Simulation summary

At the r2SCAN+rVV10 with HSE06 band edges level, a film of Au(111) on WO3(010) shows a Φ_Bn of 0.279 eV.
At the r2SCAN+rVV10 with HSE06 band edges level, the Ta2C(0001)/NaMgAs(001) contact, coincidence cell 2 (remark: this method failed a lab check: a barrier's change between two metals on one substrate) shows a Φ_Bn of 0.671 eV and a Φ_Bp of 1.08 eV.
At the r2SCAN+rVV10 with HSE06 band edges level, Pm-3m TaIr3(110) on P213 RuSi(110) (remark: this method failed a lab check: a barrier's change between two metals on one substrate) shows a Φ_Bn of 0.407 eV and a Φ_Bp of 0.290 eV.
According to r2SCAN with HSE06 band edges, Y on InAlP2(001) (remark: this method failed a lab check: a barrier's change between two contacts on one III–V crystal; this method failed a lab check: a barrier's change between two nitrides or other such compounds on Si or Ge) has a Φ_Bn of 0.989 eV and a Φ_Bp of 1.24 eV.
According to r2SCAN+rVV10 with HSE06 band edges, Fm-3m HoTe(100) on Pm-3m BaZrO3(100), fit 2 (remark: this method failed a lab check: a barrier's change between two metals on one substrate; 4f levels left out) has a Φ_Bn of 0.518 eV and a Φ_Bp of 4.16 eV.
At the r2SCAN+rVV10 with HSE06 band edges level, the Ni3S2(10-11)/CaF2(111) contact, coincidence cell 2 (remark: this method failed a lab check: a barrier's change between two metals on one substrate) shows a Φ_Bn of 4.02 eV and a Φ_Bp of 5.48 eV.
At the r2SCAN+rVV10 with HSE06 band edges level, the CuS2(100)/PbZrO3(001) contact (remark: this method failed a lab check: a barrier's change between two metals on one substrate) shows a Φ_Bn of 3.15 eV and a Φ_Bp of 0.382 eV.
At the r2SCAN+rVV10 with HSE06 band edges level, the InTe(110)/TlAsS2(001) contact (remark: this method failed a lab check: a barrier's change between two metals on one substrate) shows a Φ_Bn of 0.540 eV and a Φ_Bp of 1.62 eV.
At the r2SCAN+rVV10 with HSE06 band edges level, Fm-3m Ag(100) on P63cm GdInO3(10-10) (remark: this method failed a lab check: a barrier's change between two metals on one substrate; 4f levels left out) shows a Φ_Bn of 0.848 eV and a Φ_Bp of 2.69 eV.
At the r2SCAN+rVV10 with HSE06 band edges level, the HoTl(110)/Ba2HfS4(001) contact (remark: this method failed a lab check: a barrier's change between two metals on one substrate; 4f levels left out) shows a Φ_Bn of -0.992 eV and a Φ_Bp of 2.61 eV.
At the r2SCAN+rVV10 with HSE06 band edges level, Fm-3m YH2(110) on F-43m ZnS(110) (remark: this method failed a lab check: a barrier's change between two metals on one substrate) shows a Φ_Bn of 1.01 eV and a Φ_Bp of 2.39 eV.
According to r2SCAN+rVV10 with HSE06 band edges, Fm-3m Pd(100) on Fm-3m NaI(100) (remark: this method failed a lab check: a barrier's change between two metals on one substrate) has a Φ_Bn of 1.68 eV and a Φ_Bp of 2.79 eV.
According to r2SCAN+rVV10 with HSE06 band edges, Pm-3m YZn(100) on Fm-3m LaN(100) (remark: this method failed a lab check: a barrier's change between two metals on one substrate) has a Φ_Bn of -0.478 eV and a Φ_Bp of 1.12 eV.
At the r2SCAN+rVV10 with HSE06 band edges level, the Ta(110)/ScAl3N4(010) [wurtzite (11-20)] contact (remark: this method failed a lab check: a barrier's change between two metals on one substrate) shows a Φ_Bn of 1.86 eV and a Φ_Bp of 3.18 eV.
According to r2SCAN+rVV10 with HSE06 band edges, Pm-3m LaSn3(110) on F-43m ZnSe(110) (remark: this method failed a lab check: a barrier's change between two metals on one substrate) has a Φ_Bn of 0.709 eV and a Φ_Bp of 1.63 eV.
At the r2SCAN+rVV10 with HSE06 band edges level, P63/mmc Ti(0001) on Fd-3m Si(111) (remark: this method failed a lab check: a barrier's change between two metals on one substrate) shows a Φ_Bn of 0.331 eV and a Φ_Bp of 0.784 eV. In the lab, Ti on Si shows a Schottky barrier for electrons of 0.51 eV (n-type, C-V) and a Schottky barrier for holes of 0.61 eV (p-type).